DFT results

| crystal | space group | system | measured | functional | result |
|---|---|---|---|---|---|
| CdZnSiTe4 | I-4 | - | - | HSEsol | net magnetic moment 0.00 μB per atom |
| La2FeAlO6 | P21/c | element: Fe | - | PBEsol+U+V | mean U by linear response 6.15 eV; mean V to the ligands by linear response 0.94 eV; d share of the valence-band top by PBEsol+U+V 11 % |
| TaSe2 | Pnnm | - | TaSe2 (2H, P63/mmc): density 8.66 g/cm³ | PBE | density 8.29 g/cm³; energy above competing phases 221 meV/atom; cohesive energy 5.06 eV/atom; states at Fermi level 0.63 per eV per atom |
| KAgNi2F6 | Pmc21 | - | - | r2SCAN+U | largest atomic moment 1.73 μB; magnetisation 0.00 T; lead of parallel spins over the best other order -64 meV per magnetic atom |